Calculated properties

When a Sb (0001) contact to 1L SnO is calculated with r²SCAN+rVV10 with HSE06 band edges (remark: this method failed a lab check: a barrier's change between two contacts, against spectra), the Φ_Bn is 1.78 eV and the Φ_Bp is 2.21 eV. When a Pt (111) contact to 1L MoSi2N4 is calculated with r²SCAN+rVV10 with HSE06 band edges (remark: this method failed a lab check: a barrier's change between two contacts, against spectra), the Φ_Bn is 1.41 eV and the Φ_Bp is 0.963 eV. When TiAl (101) deposited on AlN (11-20) is calculated with r²SCAN+rVV10 with HSE06 band edges (remark: this method failed a lab check: a barrier's change between two metals on one substrate), the Φ_Bn is 2.65 eV and the Φ_Bp is 2.99 eV. We ran r²SCAN+rVV10 with HSE06 band edges on CuSe2 (010) deposited on AlSb (110), fit 2 (remark: this method failed a lab check: a barrier's change between two metals on one substrate) and found that its Φ_Bn is 1.09 eV and its Φ_Bp is 0.461 eV. We ran r²SCAN with HSE06 band edges on the Ge (111)–Y5Ge3 interface and found that its Φ_Bn is 0.524 eV and its Φ_Bp is 0.128 eV. We ran r²SCAN with HSE06 band edges on Cu on Ga2AsSb(110) (remark: this method failed a lab check: a barrier's change between two contacts on one III–V crystal; this method failed a lab check: a barrier's change between two nitrides or other such compounds on Si or Ge) and found that its Φ_Bn is 0.133 eV and its Φ_Bp is 0.279 eV. We ran r²SCAN+rVV10 with HSE06 band edges on ErSb (100) deposited on cubic ZnS (100) (remark: this method failed a lab check: a barrier's change between two metals on one substrate; 4f levels left out) and found that its Φ_Bn is 1.48 eV and its Φ_Bp is 1.92 eV. We ran r²SCAN with HSE06 band edges on Ta2Si on SiGe(001) and found that its Φ_Bn is 0.577 eV and its Φ_Bp is 0.457 eV. We ran r²SCAN+rVV10 with HSE06 band edges on Pnma TiSi(110) on Pm-3m BaSnO3(110) (remark: this method failed a lab check: a barrier's change between two metals on one substrate) and found that its Φ_Bn is -0.443 eV and its Φ_Bp is 3.03 eV. When Pt(001) on La-ended La2SiO5(010) (X1 oxyorthosilicate structure) is calculated with r²SCAN+rVV10 with HSE06 band edges, the Φ_Bn is 3.43 eV. We ran r²SCAN+rVV10 with HSE06 band edges on rock salt-structured MgO (001) with a Rh (001) overlayer and found that its Φ_Bn is 3.67 eV. We ran r²SCAN+rVV10 with HSE06 band edges on Na (100) deposited on BeO (10-10) (remark: this method failed a lab check: a barrier's change between two metals on one substrate) and found that its Φ_Bn is 3.57 eV and its Φ_Bp is 6.02 eV.